Simulation summary

Lu₇BiMo₄O₂₄ (P2, monoclinic), temperature: 300, mass of: Bi, mass: 175.0 by Boltzmann equation in r2SCAN+U, with Bi's mass set to 175 -> mean lattice thermal conductivity at 300 K by the Boltzmann equation in r2SCAN+U, with one element's mass changed 2.31 W/(m K), lattice thermal conductivity in its best direction at 300 K by the Boltzmann equation in r2SCAN+U, with one element's mass changed 2.67 W/(m K), lattice thermal conductivity in its worst direction at 300 K by the Boltzmann equation in r2SCAN+U, with one element's mass changed 2.05 W/(m K), ratio of the best direction's lattice thermal conductivity to the worst's at 300 K by the Boltzmann equation in r2SCAN+U, with one element's mass changed 1.31, mean lattice thermal conductivity with one isotope of each element at 300 K by the Boltzmann equation in r2SCAN+U, with one element's mass changed 2.31 W/(m K), mean width of the phonons, as a share of their frequency, at 300 K by the Boltzmann equation in r2SCAN+U, with one element's mass changed 3.06 %
CuCo2AuO4 (P-6m2), temperature: 300, mass of: Cu, mass: 197.0 by Boltzmann equation in r2SCAN+U, with Cu's mass set to 197 -> mean lattice thermal conductivity at 300 K by the Boltzmann equation in r2SCAN+U, with one element's mass changed 72.35 W/(m K), lattice thermal conductivity in its best direction at 300 K by the Boltzmann equation in r2SCAN+U, with one element's mass changed 86.04 W/(m K), lattice thermal conductivity in its worst direction at 300 K by the Boltzmann equation in r2SCAN+U, with one element's mass changed 44.95 W/(m K), ratio of the best direction's lattice thermal conductivity to the worst's at 300 K by the Boltzmann equation in r2SCAN+U, with one element's mass changed 1.91, mean lattice thermal conductivity with one isotope of each element at 300 K by the Boltzmann equation in r2SCAN+U, with one element's mass changed 73.29 W/(m K), mean width of the phonons, as a share of their frequency, at 300 K by the Boltzmann equation in r2SCAN+U, with one element's mass changed 1.60 %
CoAl(BO₃)₂ (R3̄, rhombohedral), temperature: 300, grain: 20, mass of: Al, mass: 69.7 by Boltzmann equation in r2SCAN+U, with Al's mass set to 69.7 -> mean lattice thermal conductivity at 300 K by the Boltzmann equation in r2SCAN+U, with one element's mass changed 37.16 W/(m K), lattice thermal conductivity in its best direction at 300 K by the Boltzmann equation in r2SCAN+U, with one element's mass changed 38.80 W/(m K), lattice thermal conductivity in its worst direction at 300 K by the Boltzmann equation in r2SCAN+U, with one element's mass changed 33.90 W/(m K), ratio of the best direction's lattice thermal conductivity to the worst's at 300 K by the Boltzmann equation in r2SCAN+U, with one element's mass changed 1.14, mean lattice thermal conductivity with one isotope of each element at 300 K by the Boltzmann equation in r2SCAN+U, with one element's mass changed 37.50 W/(m K), mean width of the phonons, as a share of their frequency, at 300 K by the Boltzmann equation in r2SCAN+U, with one element's mass changed 0.70 %
Mg3NiO4 (Pm-3m), temperature: 300, grain: 20, mass of: Mg, mass: 61.0 by Boltzmann equation in r2SCAN+U, with Mg's mass set to 61 (remark: without scattering by spins) -> mean lattice thermal conductivity at 300 K by the Boltzmann equation in r2SCAN+U, with one element's mass changed 33.64 W/(m K), lattice thermal conductivity in its best direction at 300 K by the Boltzmann equation in r2SCAN+U, with one element's mass changed 33.64 W/(m K), lattice thermal conductivity in its worst direction at 300 K by the Boltzmann equation in r2SCAN+U, with one element's mass changed 33.64 W/(m K), ratio of the best direction's lattice thermal conductivity to the worst's at 300 K by the Boltzmann equation in r2SCAN+U, with one element's mass changed 1.00, mean lattice thermal conductivity with one isotope of each element at 300 K by the Boltzmann equation in r2SCAN+U, with one element's mass changed 34.98 W/(m K), lattice thermal conductivity along a at 300 K by the Boltzmann equation in r2SCAN+U, with one element's mass changed 33.64 W/(m K)